Simulation summary

Task: estimate the r²SCAN with spin–orbit coupling result for CaMn(SO4)2 [P-3m1].
Answer: MAE per unit volume 0.0001 MJ/m³ and MAE 0.0001 meV per magnetic atom

Task: estimate the r²SCAN with spin–orbit coupling result for TaCo2Au [P4/mmm].
Answer: MAE per unit volume -3.08 MJ/m³ and MAE -0.53 meV per magnetic atom

Q: What does r²SCAN with spin–orbit coupling give for CoTe [P63/mmc]?
A: The MAE per unit volume is 3.57 MJ/m³ and the MAE is 0.83 meV per magnetic atom.

Task: estimate the r²SCAN with spin–orbit coupling result for Rh2Pt9Cu [P4/mmm].
Answer: MAE per unit volume -0.032 MJ/m³ and MAE -0.018 meV per magnetic atom

Task: estimate the r²SCAN with spin–orbit coupling result for Ti4CoRh3 [P4/mmm].
Answer: MAE per unit volume -0.043 MJ/m³ and MAE -0.031 meV per magnetic atom

Q: What does r²SCAN with spin–orbit coupling give for MnRu3 [Pmmn]?
A: The MAE per unit volume is 0.51 MJ/m³ and the MAE is 0.17 meV per magnetic atom.

Task: estimate the r²SCAN with spin–orbit coupling result for La2CoAg [Amm2].
Answer: MAE per unit volume 0.37 MJ/m³ and MAE 0.24 meV per magnetic atom

Q: What does r²SCAN with spin–orbit coupling give for Ti4CoNi3 [Pmma]?
A: The MAE per unit volume is 0.025 MJ/m³ and the MAE is 0.017 meV per magnetic atom.

Q: What does r²SCAN with spin–orbit coupling give for RbSrVBr6 [P-31c]?
A: The MAE per unit volume is -0.18 MJ/m³ and the MAE is -0.36 meV per magnetic atom.

Task: estimate the r²SCAN with spin–orbit coupling result for ZrCo2 [P63/mmc].
Answer: MAE per unit volume -1.68 MJ/m³ and MAE -0.22 meV per magnetic atom

Q: What does r²SCAN with spin–orbit coupling give for Mg3MnN3 [Cmcm]?
A: The MAE per unit volume is 0.020 MJ/m³ and the MAE is 0.010 meV per magnetic atom.

Q: What does r²SCAN with spin–orbit coupling give for Cr2FeIr [Pmmm]?
A: The MAE per unit volume is 12.4 MJ/m³, the MAE is 1.4 meV per magnetic atom, the anisotropy field is 46 T, the magnetic hardness parameter √(K/(μ₀M_s²)) is 5.77 and the BH_max limit is 93 kJ/m³.

Q: What does r²SCAN with spin–orbit coupling give for CuFeSe2 [P-42m]?
A: The MAE per unit volume is -0.022 MJ/m³ and the MAE is -0.012 meV per magnetic atom.

Q: What does r²SCAN with spin–orbit coupling give for Mg2MnTi3S8 [R-3m]?
A: The MAE per unit volume is 0.017 MJ/m³, the MAE is 0.0072 meV per magnetic atom, the anisotropy field is 0.14 T, the magnetic hardness parameter √(K/(μ₀M_s²)) is 0.49 and the BH_max limit is 17 kJ/m³.

Task: estimate the r²SCAN with spin–orbit coupling result for MnFe3Rh4 [P4/mmm].
Answer: MAE per unit volume 0.16 MJ/m³, MAE 0.027 meV per magnetic atom, anisotropy field 0.20 T, magnetic hardness parameter √(K/(μ₀M_s²)) 0.23 and BH_max limit 281 kJ/m³

Task: estimate the r²SCAN with spin–orbit coupling result for VRh4CuGa2 [P4/mmm].
Answer: MAE per unit volume -0.067 MJ/m³ and MAE -0.088 meV per magnetic atom

Q: What does r²SCAN with spin–orbit coupling give for NiPd2Pt2 [I4/mmm]?
A: The MAE per unit volume is -1.64 MJ/m³ and the MAE is -0.73 meV per magnetic atom.

Task: estimate the r²SCAN with spin–orbit coupling result for Ni3Pd3Pt2 [Immm].
Answer: MAE per unit volume 0.72 MJ/m³, MAE 0.16 meV per magnetic atom, anisotropy field 3.7 T, magnetic hardness parameter √(K/(μ₀M_s²)) 1.96 and BH_max limit 47 kJ/m³

Q: What does r²SCAN with spin–orbit coupling give for Ca2MnO4 [Pbam]?
A: The MAE per unit volume is 0.094 MJ/m³ and the MAE is 0.048 meV per magnetic atom.

Task: estimate the r²SCAN with spin–orbit coupling result for Ba3Cu2Fe2O5Se2 [I4/mmm].
Answer: MAE per unit volume -0.26 MJ/m³ and MAE -0.19 meV per magnetic atom

Q: What does r²SCAN with spin–orbit coupling give for KMnF3 [I4/mcm]?
A: The MAE per unit volume is 0.0019 MJ/m³.

Q: What does r²SCAN with spin–orbit coupling give for Fe5Co6Ga [Immm]?
A: The MAE per unit volume is 0.17 MJ/m³, the MAE is 0.013 meV per magnetic atom, the anisotropy field is 0.20 T, the magnetic hardness parameter √(K/(μ₀M_s²)) is 0.22 and the BH_max limit is 301 kJ/m³.

Q: What does r²SCAN with spin–orbit coupling give for Ni9InGa2 [P4/mmm]?
A: The MAE per unit volume is 0.059 MJ/m³ and the MAE is 0.0057 meV per magnetic atom.

Task: estimate the r²SCAN with spin–orbit coupling result for NbCoAu [I4mm].
Answer: MAE per unit volume 0.57 MJ/m³ and MAE 0.16 meV per magnetic atom